Calculated properties

amorphous InGaZnO₄ with a low mass density of 5.24 g cm⁻³, O atom (neighbours Zn at 1.88 Å (which has 3 O), Zn at 1.89 Å (4 O), Zn at 2.08 Å (4 O), In at 2.17 Å (5 O)), undefected host, quenched structure no. 1 by HSE06 ΔSCF on r2SCAN geometries (remark: not checked against measurements; a learned potential made the glass) -> O 1s XPS binding energy shift vs. the mean over O atoms in the defect-free film 0.37 eV